Compound & Symmetry & Functional & Result \\
\hline
TiNbAl & P63/mmc & r²SCAN & wavelength of the dip in R(λ) 390 nm; reflectance at the dip 50 % \\
Zn4RuNb & F-43m, no. 216 & r²SCAN & volume per atom 13.8 Å³ per atom \\